Simulation summary

Compound; Symmetry; Case; Method; Remark; Result
Mn5Si3-type Y5Si3; -; point defect Rh_Si, 1 out of 12; r2SCAN meta-GGA; -; density of states N(E) averaged over approximately E_F ± 0.4 eV 0.606 states/eV per atom
hexagonal VB2; -; point defect Ga_B, 1 out of 16; N12; -; density of states N(E) averaged over approximately E_F ± 0.4 eV 0.431 states/eV per atom
SnIn4Ag3; P3m1; point defect In_Sn^{0}, calculated in a cell of 32 atoms; HSE06 hybrid DFT; doubtful; density of states N(E) averaged over approximately E_F ± 0.4 eV 0.310 states/eV per atom
Y8CP3S4; R-3m; point defect B_S (site 1 of 2), 1 out of 8; HSE06 hybrid DFT; -; density of states N(E) averaged over approximately E_F ± 0.4 eV 0.157 states/eV per atom
ZnNiRhSc; F-43m; point defect Zn_Sc^{0}, calculated in a cell of 32 atoms; HSE06 hybrid DFT; -; density of states N(E) averaged over approximately E_F ± 0.4 eV 0.287 states/eV per atom
Hf2Si; I4/mcm; Nb substituting for Hf, 6.25% Nb; SOGGA11; -; density of states N(E) averaged over approximately E_F ± 0.4 eV 0.460 states/eV per atom
La6RhSn2; P31m; neutral Rh interstitial, 27-atom cell; DFT (PBEsol); -; density of states N(E) averaged over approximately E_F ± 0.4 eV 1.064 states/eV per atom
AgPt9Fe2; P4/mmm; point defect V_Pt^{0} (site 1 of 4), calculated in a cell of 48 atoms; DFT (PBEsol); -; "density of states N(E) averaged over approximately E_F ± 0.4 eV 0.917 states/eV per atom; spin polarisation near the Fermi level -20.05 %; total spin moment per cell 33.39 μ_B; highest spin magnetic moment among all atomic sites 3.244 μ_B"
ordered TaWS3.5Se0.5; Cm; point defect Sb_S (site 7 of 7), 1 out of 21; r2SCAN meta-GGA; -; density of states N(E) averaged over approximately E_F ± 0.4 eV 0.315 states/eV per atom
Cu6CaSi2; P4/mmm; point defect Si_Cu^{0} (6-fold site), calculated in a cell of 36 atoms; r2SCAN meta-GGA; -; density of states N(E) averaged over approximately E_F ± 0.4 eV 0.283 states/eV per atom
δ-Ni2Al3; -; -; HSE06 hybrid DFT; -; density of states N(E) averaged over approximately E_F ± 0.4 eV 0.199 states/eV per atom
Pt2SnVSe8; P2/m; point defect Nb_Sn, 1 out of 4; r2SCAN+rVV10; doubtful: the cells may differ in a second way, such as a distortion that only some of them made, so their differences needn't come from the stated change; "density of states N(E) averaged over approximately E_F ± 0.4 eV 0.313 states/eV per atom; spin polarisation near the Fermi level 41.88 %; total spin moment per cell 6.519 μ_B; highest spin magnetic moment among all atomic sites 1.729 μ_B"
Zr3Co2Si4; C2/m; point defect Hf_Zr (8-fold site), Hf doping level: 11.1%; r2SCAN meta-GGA; -; density of states N(E) averaged over approximately E_F ± 0.4 eV 0.565 states/eV per atom
Sn2GaZr5; C2/c; point defect Zr_Sn^{0}, calculated in a cell of 32 atoms; HSE06 hybrid DFT; -; density of states N(E) averaged over approximately E_F ± 0.4 eV 0.687 states/eV per atom
Cr6N2AsP; I-42m; -; TM; doubtful: the cells may be in different spin or electronic states, so their differences needn't come from the stated change; "density of states N(E) averaged over approximately E_F ± 0.4 eV 0.833 states/eV per atom; spin polarisation near the Fermi level -6.33 %; highest spin magnetic moment among all atomic sites 1.001 μ_B"
rock salt ScS; -; point defect Mg_Sc, 1 out of 16; r2SCAN meta-GGA; -; density of states N(E) averaged over approximately E_F ± 0.4 eV 0.476 states/eV per atom